Pd₃Co₅ in C2/m, -1.5% strain applied along the [010] axis by DFT-PBEsol => magnetic moment per atom 1.22 μ_B/atom